{"compound": "PtGe2", "space_group": "Pnnm", "method": "WC", "density of states N(E) averaged over approximately EF ± 0.2 eV [states/eV per atom]": 0.375}